| formula | symmetry | system | theory | average outward displacement of the defect's nearest neighbors [Å] | maximum atomic displacement in the host lattice [Å] |
|---|---|---|---|---|---|
| TaSn2Pt2Se10 | P-3m1 | neutral Ta-on-Sn antisite, 45-atom cell | r2SCAN+D3(BJ) | -0.112 | 0.159 |
| AgIn₂Te₃I | P1, no. 1 | neutral vacant In site (next to 4 Te), supercell of 28 atoms | PBEsol | -0.553 | 0.902 |
| hexagonal KLiSO₄ | - | neutral vacant Li site, supercell of 42 atoms | r2SCAN | 0.155 | 0.220 |
| Hf3BSe3 | P21/m | neutral B-on-Se antisite (5-fold site), 28-atom cell | r2SCAN | -0.149 | 0.181 |
| ordered W₀.₇₅Mo₀.₂₅ | P4/mmm, no. 123 | neutral vacant W site (next to 4 Mo and 4 W), supercell of 32 atoms | r2SCAN | -0.019 | 0.028 |
| Ba₆Pt₂PdAu | R3, no. 146 | neutral vacant Ba site (site 2 of 2), supercell of 30 atoms | r2SCAN | -0.612 | 2.399 |
| MgZn3SSe3 | P3m1 | neutral Zn vacancy (next to 4 Se), 32-atom cell | r2SCAN | -0.065 | 0.201 |
| Lu₂AlNbO₇ | Cm, no. 8 | neutral vacant O site (site 4 of 5), supercell of 33 atoms | HSE06 | -0.019 | 0.202 |